First-principles data

Formula  Case  Functional  e²qQ/h of ⁷³Ge [MHz]  Asymmetry parameter of the electric-field-gradient (EFG) tensor  Voronoi spin population of the atom [electrons]  PAW-sphere s spin population of the atom [electrons]  net p-electron spin within the atom's projector augmented-wave sphere [electrons]  d contribution to the site's PAW-sphere spin magnetisation [electrons]
quartz-type GeO2  F_O–V_Ge complex, charge 0, spin 1/2, about C1 symmetry, nucleus: Ge with 4 O at 1.74 to 1.77 Å, 1.77 Å from the atom with the most spin  HSE06  5.52  0.32  -0.005  -0.008  -0.012  0.008